Calculated properties

According to revTPSS, monoclinic NiP2 [C2/c] has a calculated least direct gap of 0.10 eV. Experiment gives it an optical gap of 0.73 eV (298 K).
At the vdW-DF2 level, orthorhombic BFeO$_4$Pb [No. 62] (remark: in its own antiferromagnetic order) shows a magnetic moment of 0.00 μB/atom.